DFT results

Formula; System; Method; Remark; Mean adsorption energy per H atom relative to gaseous ½ H2, negative if exothermic [eV]
layer of atomically adsorbed H on the Al-terminated Al3Ti(110) face; 10.0 hydrogen atoms per square nanometer; RPBE on rescaled rev-vdW-DF2 geometries; the same calculation in rev-vdW-DF2 missed its lab check on pure metals; 0.04
layer of atomic H on the (10-10) facet of Ru; 14.4 hydrogen atoms per square nanometer; BEEF-vdW on rescaled rev-vdW-DF2 geometries; the same calculation in rev-vdW-DF2 missed its lab check on pure metals; -0.34
layer of atomic H on the TiN(100) surface; 9.8 hydrogen atoms per square nanometer; BEEF-vdW on rescaled rev-vdW-DF2 geometries; "the same calculation in rev-vdW-DF2 missed its lab check on pure metals; metastable, as a structure with two adatoms bonded lies lower"; 0.46